Simulation summary

transition-state theory on optB88-vdW//r2SCAN+rVV10 run on bare Cu(111) slab, reaction SiH2I2 → SiHI2* + H* at a full inhibitor layer of aniline (bound by aniline → C6H6N* + ½ H2; 5.4 per nm²), less one molecule per cell,, surface cell area 1.48 nm², p = 10 Pa (remark: not checked against measurements; from a constrained structure, not a true saddle; the top may be a constrained point on the way into the layer; with estimated vibrations) finished: Arrhenius activation energy Ea with the adsorbed state as initial state, T = 400 °C = 0.74 eV, base-10 logarithm of the unimolecular rate constant from the adsorbed state in s⁻¹ at 400 °C = 6.6, lg(k_rev/s⁻¹), T = 400 °C = 9.1, lg of the reactive collision probability at the surface at 400 °C = -7.4
RPBE run on P substituting for Mo at the (211) twin boundary in C11b MoSi2, one solute per 0.85 nm² of boundary area (remark: not checked against measurements; the solute relaxes over 1 Å off that site) finished: ΔE_seg for the lowest-energy segregation site, bulk MoSi2 substitutional reference (negative = attractive) = -2.21 eV
rev-vdW-DF2 run on Al/Ir-terminated IrAl(110) with one Ir atom 4.4 Å below the surface replaced by Ge finished: perpendicular height of germanium measured from the outermost atoms of the clean surface = -4.24 angstrom, deviation of the germanium atom from the regular lattice position = 0.19 angstrom, nearest Ge–Al separation = 2.66 angstrom, nearest Ge–Ir separation = 2.83 angstrom, partial charge on Ge from Bader analysis = -0.50 e, largest host-lattice atomic displacement u_max = 0.17 angstrom
ωB97X-D3(BJ) run on transition state for WF6 + Si(OH)(NH2)3 → W(OSi(NH2)3)F5 + HF in the gas phase, singlet path; second reactant: a molecular model of a silanol on nitride; surface modeled: silicon nitride finished: breaking tungsten–fluorine bond distance = 2.24 angstrom, bond order (Mayer) of the W–F bond undergoing cleavage = 0.45, breaking hydrogen–oxygen bond distance = 1.28 angstrom, bond order (Mayer) of the H–O bond undergoing cleavage = 0.33, forming W–O bond length = 1.97 angstrom, MBO(W···O) for the bond being formed = 0.90
optB88-vdW//r2SCAN+rVV10 run on a-SiO2 slab with 4.1 surface OH per nm², reaction [C5H9O2]* + Hf(NMe2)4 → NMe2* + [C5H9O2]Hf(NMe2)3 (Hf(NMe2)4 = tetrakis(dimethylamido)hafnium) at a full inhibitor layer of pivalic acid (bound by tBuCOOH + OH* → C5H9O2* + H2O; 2.8 per nm²), 1.45 nm² supercell (remark: not checked against measurements; one patch of a glass that a learned potential made; the slab has a lower form) finished: ΔE_rxn (separated reactants → adsorbed products) = -1.78 eV, reaction energy from the separated reactants to the separated products = -0.09 eV
harmonic transition-state theory on optB88-vdW//rev-vdW-DF2 run on elementary step CH3C* + O* → CH2C* + OH* on Mo(111) (remark: the same calculation in rev-vdW-DF2 missed its lab check on barriers) finished: log10 of the site-normalized forward rate constant in s⁻¹ at unit coverages, 200 °C = 3.5, log10 of the site-normalized forward rate constant in s⁻¹ at unit coverages, 300 °C = 5.1, log10 of the site-normalized forward rate constant in s⁻¹ at unit coverages, 400 °C = 6.3, log10(k_rev/s⁻¹) at 300 °C, per site at unit coverages = 7.6
PBE0-D3(BJ) on r2SCAN+rVV10 geometries run on silicon-rich a-SiN:H ([H] = 13 at.%, cell composition Si52N56H16), reaction Si-N + H2 → Si-H + H-N of one molecule with one Si-N bond, one bond chosen as representative, 1.71 Å long, coordination 4 N at the attacked Si and 3 Si at the leaving N, angles to the bond at that N 105° and 117° (remark: the same calculation in r2SCAN+rVV10 missed its lab check on reaction energies; the glass is a bond-switching model; the attacked bond doesn't fully break) finished: reaction energy relative to the gas-phase molecule and the pristine glass (negative = exothermic) = 0.96 eV
binary-encounter-Bethe (BEB) theory on Hartree-Fock orbitals with an ωB97M-V threshold run on gaseous PtMe, name: methylplatinum (remark: not checked against measurements; its ionization threshold is unsure; Hartree-Fock's electronic state may differ from DFT's) finished: total electron-impact ionization cross section at 70 eV = 10.0 Å², total electron-impact ionization cross section at 100 eV = 9.73 Å², total electron-impact ionization cross section at 200 eV = 7.77 Å², total electron-impact ionization cross section at 500 eV = 4.62 Å², total electron-impact ionization cross section at 1000 eV = 2.81 Å²
ωB97M-V//ωB97X-D3(BJ) run on gas-phase EI fragmentation pathway NbOF + e⁻ → NbF + O⁺ + 2e⁻ (remark: not checked against measurements) finished: minimum energy thermochemically required for the reaction at 0 K = 21.14 eV
DD-RSH-CAM run on t-O2Zr, H replacing O (H_O) (remark: this charge state isn't settled) finished: distance between H and its nearest neighbor Zr in the -3 charge state = 1.92 angstrom, hydrogen displacement from the lattice site in the -3 charge state = 1.20 angstrom
ωB97M-V//r2SCAN+rVV10 run on amorphous HfOF2, reaction HfBr* + F* + HBr(g) → HfBr2* + HF(g) at a top Hf atom (originally bonded to 6 F), 1.39 nm² surface cell (remark: not checked against measurements; one site of one small amorphous model) finished: reaction energy of the ligand's uptake = 0.07 eV
r2SCAN-D4/SMD//B3LYP-D4 with 12 explicit outer waters run on reaction [Ga(H2O)6]³⁺ + C2O4²⁻ ⇌ [Ga(C2O4)(H2O)4]⁺ + 2 H2O in aqueous solution, ligand, in any protonation state: oxalate (remark: the same calculation in ωB97M-V/SMD missed its lab check; the method's mean absolute error on like measurements is 1.9 log units) finished: log10 of the stability constant at 25 °C = 11.9
LAK on r2SCAN geometries run on low-density amorphous InGaZnO4 (4.75 g/cm³), O atom (bonded to 2 In and 1 Ga; to 2 In, 1 Ga and 1 Zn without the defect; 2.31 Å from the defect) at an O vacancy (charge +2; the missing O was bonded to 2 In and 1 Ga; nearest metals In at 2.1 Å, In at 2.3 Å, Ga at 2.7 Å, Ga at 3.3 Å and Ga at 3.9 Å) (remark: such values missed their lab check; a learned potential made the glass) finished: C_Q(¹⁷O) = 3.71 MHz
harmonic transition-state theory on r2SCAN+rVV10//rev-vdW-DF2 run on dissociation of adsorbed TiCl2 into adsorbed TiCl and Cl on the N/Ti-terminated TiN(100) surface (remark: the same calculation in rev-vdW-DF2 missed its lab check on barriers; the saddle has no imaginary mode on a rigid slab) finished: log10(k1/s⁻¹), forward step, T = 200 °C = -4.3, log10(k1/s⁻¹), forward step, T = 300 °C = -1.3, log10(k1/s⁻¹), forward step, T = 400 °C = 0.8, log10(k_rev/s⁻¹) at 300 °C, per site at unit coverages = 9.8
HSE06 run on V_O defect in the interface region of Al2O3 on Al0.25Ga0.75N(0001), amorphous Al2O3 on Al0.25Ga0.75N(000-1) (N face), interface no. 2, 1.7 Å from the interface into the Al2O3, site with 3 Al nearest neighbours (remark: one site in one model; the defect moves or rebonds away from this site) finished: total spin magnetic moment (q = 0) = 0.00 μB, minimum Al–Al distance across the vacancy (q = 0) = 3.37 angstrom
PBEsol ΔSCF on r2SCAN+rVV10 geometries run on bare α-Al2O3(0001), Cl atom (in Cl3Si; bonded to Si; one of 2 alike) of reacted SiCl4 (split into Cl3Si (on Al and O) and Cl (on Al)), coverage 0.73 per nm² (remark: its lab check passed, but had no case like this; other products may be lower) finished: Cl 2p3/2 XPS binding energy referred to the vacuum level of the surface before adsorption and calibrated to a single measured peak = 205.12 eV